At the HSE06 level, a Mg-on-Si substitution in ZrSiO4 in No. 141 (remark: this charge state isn't settled) shows a distance from the Mg atom to its nearest neighbour, O (charge +1) of 1.83 Å, a displacement of the Mg atom from the lattice site (charge +1) of 1.57 Å, a distance from the Mg atom to its nearest neighbour, O (charge -2) of 1.85 Å and a displacement of the Mg atom from the lattice site (charge -2) of 0.00 Å.

At the HSE06 level, a Mg-on-Sn substitution in inverse spinel SnZn2O4 in No. 91 shows a distance from the Mg atom to its nearest neighbour, O (charge -2) of 2.04 Å and a displacement of the Mg atom from the lattice site (charge -2) of 0.02 Å.